RbNa2In3Br6 (space group C2/m) | r²SCAN+rVV10 | hole effective mass at 13° from [10−1] 2.3 m_0 | hole effective mass along the b axis 2.9 m_0 | hole effective mass at 28° from [101] 5.4 m_0
NpBa₂Tl₃S₆ (space group C2/m) | r²SCAN+rVV10 | m_h* (5° from c) 1.3 m_0 | hole effective mass along the b axis 3.6 m_0 | m* of holes at 5° from the normal to (100) 9.4 m_0
K2AuAsS4 (space group P21/m) | r²SCAN+rVV10 | hole effective mass along the b axis 0.43 m_0 | hole effective mass along [100] 2.7 m_0
Mo₂YCsO₈ (space group P2/c) | DFT (r2SCAN) | m*_h,∥c 2.6 m_0 | hole effective mass along the b axis 2.8 m_0 | effective hole mass m_h along the reciprocal axis a* 40 m_0
TlCuSeO₅H (space group P2₁/m) | DFT (r2SCAN) | hole effective mass along the b axis 22 m_0 | hole effective mass at 11° from [10−1] 26 m_0
ZrCuSiAs-type MnLaAsO | DFT (r2SCAN) | effective hole mass parallel to the ab plane 0.49 m_0 | m*_h,∥c 13 m_0
TiCr₂MnSe₆ (space group R3) | DFT (r2SCAN) | effective hole mass parallel to the ab plane 1.1 m_0 | m*_h,∥c 0.64 m_0
C₇H₆Cl₂OS (space group P2₁2₁2₁) | r²SCAN+rVV10 | hole effective mass along [100] 2.0 m_0 | hole effective mass along the b axis 5.3 m_0